DFT results

Sc3Ni4Ge2Si2 in #71, neutral antisite germanium on the silicon sublattice, simulation box of 33 atoms; r2SCAN+rVV10; density of states within about 0.4 eV of the Fermi level: 0.474 states/eV per atom
W4C3 in I4/mmm, neutral W vacancy (4-fold site), 35-atom cell; hybrid DFT (HSE06); density of states within about 0.4 eV of the Fermi level: 0.320 states/eV per atom
PtCoO2 (platinum cobalt oxide) in #166; BLYP; density of states within about 0.4 eV of the Fermi level: 0.255 states/eV per atom
RhPt3Al4 intermetallic in #146, lead at the aluminum position (next to 6 Al, 5 Pt and 2 Rh), sublattice concentration 1/16; MS0; density of states within about 0.4 eV of the Fermi level: 0.397 states/eV per atom
NbCr4Ga intermetallic in #216, silicon at the gallium position, sublattice concentration 1/4; DFT (PBEsol); density of states within about 0.4 eV of the Fermi level: 0.621 states/eV per atom
HfTiMo2N2 (hafnium titanium molybdenum nitride) in #6, neutral antisite titanium on the hafnium sublattice, simulation box of 24 atoms; optB88-vdW; density of states within about 0.4 eV of the Fermi level: 0.499 states/eV per atom
L12 Ni3Sn in #221, titanium at the tin position, 25% Ti doping; HISS; density of states within about 0.4 eV of the Fermi level: 0.271 states/eV per atom
CaMo6Se8 (calcium molybdenum selenide) in #148, phosphorus at the selenium position (next to 1 Ca and 3 Mo), sublattice concentration 1/16; BLYP; density of states within about 0.4 eV of the Fermi level: 0.437 states/eV per atom
cobalt distannide in #140, scandium at the cobalt position, sublattice concentration 1/8; AM05; density of states within about 0.4 eV of the Fermi level: 0.628 states/eV per atom
Hf5FeSb2 in C2/c, Mo substituting for Fe, 1 in 4; DFT-LDA; density of states within about 0.4 eV of the Fermi level: 0.948 states/eV per atom
NbMo3Se4Te4 in #156, chromium at the molybdenum position (next to 6 Se), sublattice concentration 1/9; MS0 (remark: doubtful: the cells may be in different spin or electronic states, so their differences needn't come from the stated change); density of states within about 0.4 eV of the Fermi level: 0.295 states/eV per atom; spin polarisation near the Fermi level: -4.59 %; net spin moment of the cell: 2.456 μB
FePtNi2 intermetallic in #123, neutral iron vacancy defect, simulation box of 32 atoms; DFT (r2SCAN); density of states within about 0.4 eV of the Fermi level: 0.550 states/eV per atom; spin polarisation near the Fermi level: -51.43 %; net spin moment of the cell: 38.73 μB; largest spin moment on one atom: 3.387 μB
Ru6Al5P (ruthenium aluminum phosphide) in #71; DFT (r2SCAN); density of states within about 0.4 eV of the Fermi level: 0.549 states/eV per atom
paramontroseite vanadium dioxide, tin at the vanadium position, sublattice concentration 1/8; hybrid DFT (HSE06) (remark: doubtful: the cell isn't fully relaxed); density of states within about 0.4 eV of the Fermi level: 0.000 states/eV per atom; net spin moment of the cell: 7 μB; largest spin moment on one atom: 0.881 μB
TiW2MoAl12 in Pmm2, neutral Al vacancy (site 7 of 8), 32-atom cell; HSEsol+SOC; density of states within about 0.4 eV of the Fermi level: 0.173 states/eV per atom
Ti2TaSb (titanium tantalum antimonide) in #131, neutral antisite tantalum on the antimony sublattice, simulation box of 32 atoms; mTASK; density of states within about 0.4 eV of the Fermi level: 1.010 states/eV per atom
NiAu3As8 (nickel gold arsenide) in #148, neutral arsenic vacancy defect (next to 1 As, 2 Au and 1 Ni), simulation box of 24 atoms; hybrid DFT (HSE06); density of states within about 0.4 eV of the Fermi level: 0.353 states/eV per atom
BaInP in Pnma, Se substituting for P, 1 in 8; hybrid DFT (HSE06); density of states within about 0.4 eV of the Fermi level: 0.213 states/eV per atom
Ni3GeSi2 in #11, neutral antisite germanium on the nickel sublattice (next to 1 Ge, 4 Ni and 5 Si), simulation box of 24 atoms; DFT-LDA; density of states within about 0.4 eV of the Fermi level: 0.431 states/eV per atom
B20 nickel monosilicide, beryllium at the silicon position, sublattice concentration 1/16; hybrid DFT (HSE06); density of states within about 0.4 eV of the Fermi level: 0.213 states/eV per atom
Ca2SnBi4 in I4/mmm, neutral Bi vacancy, 28-atom cell; SOGGA; density of states within about 0.4 eV of the Fermi level: 0.493 states/eV per atom
Ti4GaSiC2 in #187; revTPSS; density of states within about 0.4 eV of the Fermi level: 0.370 states/eV per atom
Hf4AlC2Se in #187, neutral antisite selenium on the carbon sublattice, simulation box of 32 atoms; SCAN; density of states within about 0.4 eV of the Fermi level: 0.260 states/eV per atom
Ni3Si in Pm-3m, Au substituting for Si, 11.1% Au; DFT (PBEsol); density of states within about 0.4 eV of the Fermi level: 0.896 states/eV per atom
LaRu2GeP in #107; DFT (PBEsol); density of states within about 0.4 eV of the Fermi level: 0.429 states/eV per atom
Heusler FeCo2Ga; r2SCAN+rVV10; density of states within about 0.4 eV of the Fermi level: 0.447 states/eV per atom; spin polarisation near the Fermi level: -18.61 %; largest spin moment on one atom: 2.954 μB
Cd4SnSe5 (cadmium tin selenide) in #12; DFT (r2SCAN); density of states within about 0.4 eV of the Fermi level: 0.097 states/eV per atom
Mg2NiAg in Fm-3m, neutral Ni vacancy, 32-atom cell; DFT (PBEsol); density of states within about 0.4 eV of the Fermi level: 0.418 states/eV per atom
Hf2Ti2BiSb (hafnium titanium bismuth antimonide) in #107; r2SCAN+D3(BJ)-ATM+SOC; density of states within about 0.4 eV of the Fermi level: 0.637 states/eV per atom
ZrMoCr2C2 (zirconium molybdenum chromium carbide) in #99; DFT (PBEsol); density of states within about 0.4 eV of the Fermi level: 0.608 states/eV per atom; shear modulus (Hill average): 146.0 GPa; Young's modulus (Hill average): 369.1 GPa; elastic constant C11: 430.1 GPa; elastic constant C12: 235.2 GPa; elastic constant C13: 128.4 GPa
LaAg6Al2 in P4/mmm; OFR2; density of states within about 0.4 eV of the Fermi level: 0.424 states/eV per atom
Zr2S (zirconium sulfide) in #164, selenium at the sulfur position, sublattice concentration 1/9; hybrid DFT (HSE06); density of states within about 0.4 eV of the Fermi level: 0.328 states/eV per atom